DFT results

At the ωB97M-V//PBE0-D3(BJ) level, the gas-phase reaction CH2CCHCHCHCCH → CHCCHCCHCCH + H2 (remark: not checked against measurements) shows a reaction enthalpy at 298 K of 207.1 kJ/mol.

At the PBEsol on HSE06 geometries level, a Ta–Y defect pair (Ta_Hf–Y_Zr) in ordered Hf0.5Zr0.5O2 (space group Pc, No. 7) (polar orthorhombic polymorph, (001) planes occupied alternately by hafnium and zirconium, defect with net charge +1, electron spin 1/2 and symmetry close to C1) (remark: a lower, rearranged state exists) shows a spin population summed over all Hf atoms of -0.02 electrons, a spin population summed over all O atoms of 1.03 electrons, a spin population summed over all Ta atoms of 0.00 electrons, a spin population summed over all Y atoms of 0.00 electrons and a spin population summed over all Zr atoms of -0.01 electrons.

At the PBEsol on r2SCAN+rVV10 geometries level, a 180° domain wall of (010) orientation in Zr0.821Ce0.179O2 in its polar orthorhombic Pca2_1 structure (tetragonal distortion pattern reversed across the wall, polar layers aligned, Pbca-like at the wall, single random configuration of 168 sites) (remark: not checked against measurements) shows a domain wall energy per unit area of -10 mJ/m².

According to HSE06-D3(BJ)//r2SCAN+rVV10, the reaction Sn-O-H* + Sn(NMe2)4 → Sn-O-Sn(NMe2)3* + HNMe2 (next cycle's ligand exchange; following O-H* + SnCl4 → O-SnCl3* + HCl and then O-SnCl3* + H2O → O-SnCl2(OH)* + HCl and then O-SnCl2(OH)* + H2O → O-SnCl(OH)2* + HCl and then O-SnCl(OH)2* + H2O → O-Sn(OH)3* + HCl; the grafted Sn is bonded to one O and one OH of the surface) on low-cristobalite SiO2(101) carrying 4.9 single (Q³) SiOH groups per 100 Å² (calculated in a cell of 1.63 square nanometers) (remark: r2SCAN+rVV10 missed its lab check on barriers; a barrierless path may exist; the starting surface has a lower form) has a transition-state energy above the adsorbed reactants of 0.24 eV, an E(TS) − E(separated reactants) of -1.59 eV, a reverse activation energy relative to the adsorbed products of 0.88 eV and an effective activation barrier E_eff (maximum height of any state above any preceding state, desorption included) of 1.33 eV.

At the r2SCAN ΔSCF on r2SCAN+rVV10 geometries level, an I atom (bonded to Co and Si of the surface) of reacted HfI4 (split into HfI3 (on Co and Si) and I (on Co and Si)) on bare CoSi2(111), ending in a Si-Co-Si trilayer (coverage 0.91 per nm²) (remark: not checked against measurements; other products may be lower) shows a BE(I 3d5/2) + Φ(adsorbate-free surface) − BE(I 3d5/2, I bonded to Hf in HfI4 gas) of -1.74 eV, an I 3d5/2 BE shift, initial-state part (adsorbate-free surface WF added, reference: I bonded to Hf in gas-phase HfI4) of 0.80 eV and an electronic relaxation part of the work-function-corrected iodine 3d5/2 XPS shift vs. I attached to Hf in HfI4 vapour (Φ of the adsorbate-free surface added) of -2.54 eV.

At the r2SCAN level, an O atom (bonded to 1 In and 2 Ga; 3.16 Å from the defect) at interstitial H (charge +1; as a hydroxyl; nearest metals Ga at 2.4 Å, In at 2.6 Å, In at 2.7 Å, In at 2.9 Å and Ga at 3.1 Å) in amorphous In-Ga oxide (In:Ga = 1:2) (remark: such values missed their lab check; a learned potential made the glass) shows a ¹⁷O quadrupolar coupling constant C_Q of 3.51 MHz and an asymmetry ηQ of the quadrupole coupling tensor of 0.12.

According to optB88-vdW//rev-vdW-DF2, the reaction Rh(hfac)(CO)2(g) + 3 NH3(g) → Rh(s) + 3 HCN(g) + 4 CO(g) + 1/2 H2(g) + 6 HF(g) (hfac: hexafluoroacetylacetonate) (remark: this method missed its lab check, putting depositions too far uphill) has a reaction energy (electronic) of 6.24 eV, a Gibbs free energy change at 200 °C for gaseous reactants and products each at 1 bar of -1.54 eV, a Gibbs free energy change at 300 °C for gaseous reactants and products each at 1 bar of -2.98 eV and a Gibbs free energy change at 400 °C for gaseous reactants and products each at 1 bar of -4.42 eV.

According to RPBE//rev-vdW-DF2, the reaction SiH2I2* → SiH2I* + I* on Si-terminated NbSi2(10-12) precovered with 7.8 CH3O per nm² (1.53 nm² of surface per periodic cell) (remark: the surface itself rearranges; the layer rearranges into a higher form than its reference, and a lower one may exist; an adsorbed state may be short-lived; the saddle has no imaginary mode on a rigid slab) has an Ea,rev (from separately adsorbed products) of 2.68 eV.

According to rev-vdW-DF2 + harmonic transition-state theory, inward N diffusion at stepped Mo(321) (weakest-bound of 6 N adatoms per supercell (10.8 atoms/nm²), from its preferred subsurface site in the top 2.15 Å to its preferred site 2.15 to 4.3 Å below the surface, others still adsorbed) (remark: not checked against measurements; metastable, as a structure with another adatom moved lies lower; a whole plane shifted sideways, so it may depend on the slab's size) has a base-10 logarithm of the rate constant in s⁻¹ at 200 °C of -6.6, a base-10 logarithm of the rate constant in s⁻¹ at 300 °C of -3.2 and a base-10 logarithm of the rate constant in s⁻¹ at 400 °C of -0.8.

According to PBEsol on r2SCAN geometries, interstitial H (1.6 Å into the amorphous HfO2 from the electrode's outer plane; nearest its centre are H at 0.0 Å, Ti at 1.8 Å and Hf at 2.0 Å) in a stack of non-crystalline HfO2 confined between the (001) faces of two TiN electrodes (remark: atoms' shifts narrowly missed their lab check; one small model of the interface; the stack has a lower, rebuilt form; includes a wider rearrangement of the stack; atoms move off their sites) has a defect-induced Ti 2p BE shift in the initial-state approximation (one atom, 3.2 Å from the defect center) of 0.06 eV, a defect-induced O 1s BE shift in the initial-state approximation (one atom, 3.3 Å from the defect center) of 0.08 eV, a defect-induced Ti 2p BE shift in the initial-state approximation (one atom, 3.5 Å from the defect center) of 0.04 eV and a defect-induced Ti 2p BE shift in the initial-state approximation (one atom, 3.6 Å from the defect center) of 0.06 eV.

According to PBEsol on HSE06 geometries, a Ti–N defect pair (Ti_Hf–N_i) in baddeleyite-type HfO2 (charge +2, spin 1/2, about C1 symmetry, nucleus: Ti with 7 O at 1.88 to 2.22 Å and 1 N at 2.59 Å, part of the defect, 2.59 Å from the atom with the most spin) (remark: transition-metal guests' couplings missed their lab check) has an isotropic hyperfine parameter a for ⁴⁷Ti of -3.04 MHz and a dipolar hyperfine constant T for ⁴⁷Ti (A∥ = a_iso + 2T) of -0.41 MHz.

At the harmonic transition-state theory on RPBE//rev-vdW-DF2 level, the reaction CuCl* → Cu* + Cl* on Al/Cu-terminated η2-CuAl(001) (axes b < c < a) shows a lg(k_fwd/s⁻¹) at 200 °C of 7.5, a lg(k_fwd/s⁻¹) at 300 °C of 8.4, a lg(k_fwd/s⁻¹) at 400 °C of 9.0, a log10 of the reverse rate coefficient in s⁻¹ per surface site at 300 °C, for unit coverages of the reacting species of 9.5 and a log10 of the reactive sticking probability at 300 °C of 0.0.